| formula | system | method | remark | electric field across the film thickness (negative when opposing the polarisation) [MV/cm] |
|---|---|---|---|---|
| wurtzite ZnO(0001) sandwiched between short-circuited W-terminated WN(0001) electrodes | 8 cation planes thick, NiAs-type WN strained to fit the film, single domain | RPBE on r²SCAN+rVV10 geometries | not checked against measurements; an interface reacted; carriers spilled into the film in r2SCAN+rVV10, so barriers and fields reflect a pinned band edge, not the interface | -7.6 |